Calculated properties

Formula & Space group & Functional & Result \\
\hline
La$_5$PdCu$_2$ & I4/mcm & r2SCAN & ħω_p 1.78 eV; rms band velocity at the Fermi level 1.87 ×10⁵ m/s; figure of merit ρ$_{0λ}$ 32.2 ×10⁻¹⁶ Ω m²; lowest plasma frequency ω$_p$ 1.58 eV; maximum plasma energy ħω_p 1.87 eV; ρλ product along the best axis 29.0 ×10⁻¹⁶ Ω m² \\
ScCoPtAl & F-43m & r²SCAN + SOC & orbital moment per Co atom (M ∥ c) 0.034 μB; orbital moment per Pt atom (M ∥ c) 0.025 μB; Co orbital magnetic moment (spin quantization axis along a) 0.044 μB \\